DFT results

Within PBEsol, a 5-atom Ag cluster on θ-TaN(0001) with a full layer of NH in the sites of the next N (most stable isomer not lying flat on the surface) (remark: an idealized termination) is found to have a r_min(Ag-Ag) within the cluster of 2.58 angstrom, a shortest distance to a surface H atom of 2.19 angstrom, a cluster charge by Bader (QTAIM) partitioning of 0.29 e, a net Hirshfeld spin moment of the cluster of 0.0 μB and an E_adh, frozen free-cluster reference (positive = bound) of 1.80 eV.